## quartz (silica) [P3_221, trigonal], As substitutional on Si adjacent to a Zr substitutional on Si, N↑ − N↓ equivalent to 1 μB at q = 0 and 0 μB at q = -1
HISS + one-dimensional multiphonon theory with HSE06 coupling results
remark: one charge is never the lowest (negative U); such values missed their lab check badly, and real capture can be far faster
σ_n(T = 300 K) for direct multiphonon capture of an electron at a defect of charge 0: 5.1e-21 cm²

## diamond cubic Si [Fd-3m], Al on Si's site next to Te on Si's site, net spin 0 μB at charge +1 and 1 μB at charge 0
HISS + one-dimensional multiphonon theory with HSE06 coupling results
remark: depends on the cell's size; from an extrapolated curve; other routes probably dominate; near or past the s-wave limit, so it only shows fast capture; such values missed their lab check badly, and real capture can be far faster
σ_n(T = 300 K) for direct multiphonon capture of an electron at a defect of charge +1: 2.6e-13 cm²